Task: estimate the DFT-HSE06 result for As substituting for Si at the type-A NiSi2(111)/Si(111) interface (impurity sheet density 1.95×10¹⁴ cm⁻²) (remark: an idealized interface; the same calculation in r2SCAN failed its lab check).
Answer: energy difference ΔE for Si-site substitution in bulk-like Si, measured from the main interface site 0.53 eV, relative energy (Si site in the 3rd Si atomic layer vs. main interface site) 0.30 eV, E(Si site, 2nd atomic layer of Si) − E(main interface site) 0.02 eV, energy change on moving the impurity from the main interface site to a substitutional site in the first silicon atomic layer 0.00 eV and energy for Si-site substitution in the NiSi2 interior with respect to the main interfacial site 0.79 eV

Task: estimate the r2SCAN with HSE06 band edges result for La2Ni3 in contact with GaN(10-10) (remark: this method failed its lab check).
Answer: n-type barrier height 0.94 eV and p-type barrier height 2.21 eV

Q: What does DFT-r2SCAN give for TaSi2 in contact with Si(100), with segregated Ge?
A: The interface energy E_int is 1.56 J m⁻².

Q: What does r2SCAN+rVV10 with HSE06 band edges give for a PtS(100)/TlInTe2(110) stack?
A: The band offset VBM(PtS) − VBM(TlInTe2) is 0.16 eV and the band offset CBM(PtS) − CBM(TlInTe2) is 0.81 eV.

Q: What does r2SCAN with hybrid band edges give for an amorphous SnTiO4 gate dielectric on 4H-SiC (remark: a learned potential made the glass; this method failed a lab check: barrier for electrons)?
A: The band offset CBM(SnTiO4) − CBM(4H-SiC) is -0.656 eV.

Task: estimate the r2SCAN+rVV10 with HSE06 band edges result for CoPt(001) deposited on Cs2SnCl6(100) (remark: this method failed a lab check: a barrier's change between two metals on one substrate).
Answer: n-type barrier height 1.69 eV and p-type barrier height 2.23 eV

Task: estimate the r2SCAN+rVV10 result for a WSe2/MoSeS heterobilayer.
Answer: interlayer binding energy 17.61 meV Å⁻², vertical distance between the layers 3.455 Å and interface dipole barrier -0.089 eV

Q: What does DFT-r2SCAN give for the H impurity in Ta at T = 500 K?
A: The free energy of solute segregation to grain boundaries is -0.089 eV, the strongest segregation energy is -0.123 eV and the change in crystal volume due to one solute atom is 2.726 Å³.